According to HSE06 hybrid DFT, a Pt(Ga) center in hexagonal GaN (charge +2, spin 1/2, about Cs symmetry, nucleus: Ga with 4 N at 1.92 to 2.01 Å, 3.28 Å from the atom with the most spin, mean of 2 alike) (remark: the isotropic part lacks core polarization) has a Fermi contact term for ⁶⁹Ga of 14.4 MHz and an axial hyperfine coupling constant b of ⁶⁹Ga (with A∥ = a + 2b) of 2.69 MHz.
At the r²SCAN+rVV10 level, a W vacancy near the interface of amorphous Al2O3 on monolayer WSe2 (3.2 Å into the monolayer WSe2 from interface 2, at a site bonded to 6 Se) (remark: one site in one model; the carrier is trapped on other atoms nearby; the same calculation in HSE06 missed its lab check) shows an effective electron correlation energy, U_eff, of the defect in charge state 0 of 0.63 eV and an effective electron correlation energy, U_eff, of the defect in charge state -1 of 0.52 eV.
According to HSE06-D3(BJ)//r²SCAN+rVV10, the reaction O-H* + TiCp(NMe2)3 → O-Ti(NMe2)3* + CpH (first ligand exchange) on hydroxylated (001) surface of anatase TiO2, bearing 4.7 terminal OH groups per square nanometre (1.28 nm² surface cell) (remark: r2SCAN+rVV10 missed its lab check on barriers; a barrierless path may exist; a lower path may exist; charge probably enters the slab's conduction band, so it's sensitive to the k-mesh and method) has a ΔE‡ (from the adsorbed state) of 1.09 eV and an Ea,overall incl. desorption (largest energy increase from any state to a later one) of 1.09 eV.
According to r²SCAN+rVV10, a c-HfO2 (111) slab in vacuum (Fm-3m, 5 cation layers) (exchange of one O for 2 F on both faces, 2 per face per 44 Å² cell) (remark: not checked against measurements; the film left that phase as it relaxed, and what it became depends on the search) has an avg. bond length (cation layer no. 1 from the surface, top/bottom avg.) of 2.063 Å, an avg. bond length (cation layer no. 2 from the surface, top/bottom avg.) of 2.101 Å and an avg. bond length (cation layer no. 3 from the surface, top/bottom avg.) of 2.104 Å.
According to PBEsol on r²SCAN+rVV10 geometries, a free-standing (001) film of 6 cation layers cut from monoclinic (P21/c) Hf0.5Zr0.5O2 (Hf and Zr in alternate planes, 2×1 cell, bare, doped with 1 Ba for Hf and 1 O vacancy per 53 Å² cell, dopants in the second cation layer at the face with the lower vacuum level before doping) (remark: not checked against measurements) has an E_sol(Ba) per Ba, rocksalt BaO absorbed, monoclinic HfO2 expelled of 0.262 eV per Ba and a Δ(ΔE_vac) on doping (higher minus lower vacuum-level face of the undoped film) of 0.34 eV.
According to r2SCAN meta-GGA, an added argon atom in amorphous Ta4N5 (in one cell, at the most stable site, with nearby atoms Ta 2.64, N 2.76, Ta 2.95, N 2.96, N 3.03, N 3.03, Ta 3.23, Ta 3.37 Å away) (remark: a most stable site has a host atom moved to another place, and a lower one may have been missed; a learned potential made the glass) has a Bader charge on Ar of -0.06 e, an approximate partial molar volume of argon (per atom) of 19.3 Å3 and a max. host atom displacement (N moves most) of 2.84 Å.
At the HSE06 hybrid DFT level, a Sc(Hf)-C(O) pair in ordered Hf0.5Zr0.5O2 in Pc, no. 7 (polar orthorhombic phase, Hf and Zr in alternate (001) planes, charge 0, spin 1/2, on the O site with 2 Hf and 1 Zr at a mean 2.11 Å, about C1 symmetry, nucleus: O with 1 C at 1.39 Å, 1 Sc at 2.05 Å and 1 Zr at 2.12 Å, 1.39 Å from the atom with the most spin) (remark: this charge is never the stable one) shows a p-orbital spin population in the atom's PAW sphere of 0.116 electrons.
According to RPBE, Cl diffusion along the coincidence interface between Rh (111) and the (0001) face of β-Si3N4 (lattices matched 25:3 by surface cells, in-plane rotation 30°, Si3N4 lattice strained to fit by 2% and 2%) (remark: the same calculation in r2SCAN missed its lab check; an idealized interface) has an energy barrier for migration along [-101] of the pair formed by Cl on a Rh site and a Rh vacancy of 2.98 eV, an energy barrier for migration along [1-21] of the pair formed by Cl on a Rh site and a Rh vacancy of 2.98 eV, a Cl interstitial/interstitialcy migration energy, [-101] direction of 2.59 eV and a Cl interstitial/interstitialcy migration energy, [1-21] direction of 2.59 eV.
At the HISS + one-dimensional multiphonon theory with HSE06 coupling level, Si on Ga's site next to a vacancy of Ga in InGaZnO4 in P2/m (with its cations ordered, net spin 1 μB at charge +1 and 0 μB at charge 0) (remark: one charge is never the lowest (negative U); from an extrapolated curve; such values missed their lab check badly, and real capture can be far faster) shows a direct multiphonon hole capture cross-section at 300 K, charge state 0 of 4.7e-16 cm².
At the harmonic transition-state theory on rev-vdW-DF2 level, HI(ads) → H(ads) + I(ads) on TaSi2(10-12) (Si termination) with 6.5 I nm⁻² preadsorbed (surface cell area 1.53 nm²) (remark: this method missed its lab check on clean surfaces' barriers; the surface itself rearranges; the barrier may be too high, as the path starts above the reactants' lowest state; the layer rearranges into a higher form than its reference, and a lower one may exist; the search may have missed a lower arrangement of the layer) shows a log10 of the reverse rate constant in s⁻¹ at 300 °C, per site at unit coverages of 5.1.
At the r²SCAN+rVV10//rev-vdW-DF2 level, AlH(N(CH3)2)2 adsorbed on Al-terminated NiAl(100) (remark: the same calculation in rev-vdW-DF2 missed its lab check) shows a binding energy to the surface (negative if bound) of -3.70 eV and a formation energy taking Al(s), CH4(g), NH3(g) and H2(g) as the reference states of 0.52 eV.
At the HSE06 ΔSCF on r²SCAN geometries level, an O atom (neighbours Ga at 1.87 Å (which has 5 O), Zn at 1.91 Å (4 O), In at 2.07 Å (6 O); 2.4 Å from the defect) at an O vacancy holding one H (charge +1; as H on metal; the missing O was bonded to 1 In and 2 Ga; nearest metals Ga at 1.9 Å, Ga at 2.2 Å, In at 2.8 Å, In at 3.4 Å and In at 3.5 Å) in amorphous 3:1:1 indium-gallium-zinc oxide (remark: not checked against measurements; a learned potential made the glass; without the cell's charged background, about 0.2 eV higher per unit of positive charge) shows an O 1s BE shift vs. mean O BE of the defect-free film of -0.35 eV.
At the r2SCAN meta-GGA level, an O(i)-Al(Si) pair in 4H-SiC (4H, q = +1, Cs symmetry) shows a length of the defect's O-C bond of 1.329 Å, a length of the defect's Al-O bond of 1.902 Å and a total spin moment m_spin of 0 μ_B.
According to r²SCAN on HSE06 geometries, a N(O)-B(Si) pair in sinoite (Si2N2O) (charge -1, spin 1/2, about C1 symmetry, nucleus: N with 1 B at 1.60 Å and 2 Si at 1.71 Å, 2.52 Å from the atom with the most spin) (remark: in a test radical the isotropic part was over 25% off the all-electron value) has a ¹⁴N isotropic hyperfine coupling constant of 6.09 MHz and a ¹⁴N dipolar HFCC A_dip (A∥ = A_iso + 2A_dip) of 2.56 MHz.
At the r2SCAN meta-GGA level, an In atom (bonded to 5 O and 1 H; to 6 O without the defect; 2.19 Å from the defect) at an O vacancy holding one H (charge +1; as H on metal; the missing O was bonded to 4 In; nearest metals In at 2.0 Å, In at 2.0 Å, In at 2.3 Å, In at 3.6 Å and In at 3.6 Å) in amorphous In-Ga-Zn oxide (In:Ga:Zn = 5:1:3) (remark: not checked against measurements; a learned potential made the glass; without the cell's charged background, about 0.2 eV higher per unit of positive charge; with the core hole its sign may differ) shows an In 1s BE shift (initial state only) vs. mean In BE of the defect-free film of 0.16 eV and an initial-state indium 1s core-electron binding energy minus that of the same atom without the defect of 0.40 eV.
At the transition-state theory on HSE06-D3(BJ)//r²SCAN+rVV10 with a ωB97M-V cluster correction level, the etch step (*Si)(*SiF)SiF2 + H2O(g) → (*Si)SiF2(OH) + *SiHF (H2O breaking the Si-Si chain bond; once the site has reacted with 1 F2) on Si(110), with one F on each top Si atom (1.25 nm² cell) (remark: r2SCAN+rVV10 missed its lab check on barriers) shows a decadic logarithm of the barrier-crossing frequency per vacant site in s⁻¹ from the gas at 1 Torr and 25 °C of -19.4, a decadic logarithm of the barrier-crossing frequency per vacant site in s⁻¹ from the gas at 1 Torr and 250 °C of -10.3, a decadic logarithm of the barrier-crossing frequency per vacant site in s⁻¹ from the gas at 1 Torr and 600 °C of -5.4, a log₁₀ of the surface reaction rate constant k (s⁻¹) from the adsorbed state at 25 °C of -16.2, a log₁₀ of the surface reaction rate constant k (s⁻¹) from the adsorbed state at 250 °C of -4.2 and a log₁₀ of the surface reaction rate constant k (s⁻¹) from the adsorbed state at 600 °C of 2.1.